Computed values

In₄PAs₃ in P4̄3m, No. 215, under uniaxial strain of -0.8% in the [111] direction | GFN1-xTB (tight binding) | lowest Γ-point phonon frequency excluding acoustic modes (imaginary reported as negative) 15.99 cm-1
cubic STO in Pm3̄m, No. 221, starting from the Pm-3m structure | HSE06 (remark: doubtful: it includes the strain energy of another functional's geometry) | E − E(P4mm) 0.03 meV atom⁻¹
NbSiC₂ in P3m1, No. 156, P3m1-ordered, unlike-pair fraction 38% | r2SCAN (remark: doubtful: it includes the strain energy of another functional's geometry) | heat of formation -0.02 eV atom⁻¹
TiGeO₄ in Cmmm, No. 65, -0.5% equibiaxial strain in (010) | PBEsol | distance from oxygen to the furthest atom in its first coordination sphere 1.987 angstrom | out-of-plane strain ε⊥ for the (010) orientation 0.107 %